Q: What does r2SCAN+U give for RbMnP3O9 [Pnma]?
A: The electric field gradient (EFG) V_zz at rubidium nuclei is 3.58 ×10²¹ V/m², the Rb-site field-gradient asymmetry parameter is 0.83, the size of the Rb NMR quadrupolar coupling C_Q is 11.6 MHz, the highest nuclear quadrupole resonance frequency of rubidium is 6.41 MHz, the electric field gradient (EFG) V_zz at manganese nuclei is -0.69 ×10²¹ V/m² and the Mn-site field-gradient asymmetry parameter is 0.71.

Q: What does HSE06 hybrid DFT give for xonotlite (Ca6Si6O17(OH)2) [P-1]?
A: The calculated bandgap energy is 6.25 eV.

Q: What does r2SCAN+rVV10 give for Rb2SnSeS2 [C2/m]?
A: The hole effective mass along b is 0.99 m0, the hole effective mass at 16 degrees from the direction perpendicular to the ab plane is 3.8 m0 and the hole effective mass at 16° from the a axis is 7.1 m0.

Task: estimate the r2SCAN meta-GGA result for Sc2MgRh5Si2 [P4/mbm].
Answer: occupation n_3d per Sc atom 1.7, occupied Sc 3d band center relative to the Fermi level -2.62 eV, occupation n_4d per Rh atom 8.5, occupied Rh 4d band center relative to the Fermi level -3.00 eV, occupation n_3p per Si atom 2.8 and occupied Si 3p band center relative to the Fermi level -4.67 eV